Calculated properties

- MgHF [Cmmm]: RPA@r2SCAN ΔE relative to the Pmn21 configuration 5.070 meV/atom
- SnSSe [Pmc2_1]: MS0 (remark: doubtful: it includes the strain energy of another functional's geometry) ΔE relative to the Pmn21 configuration 2.172 meV/atom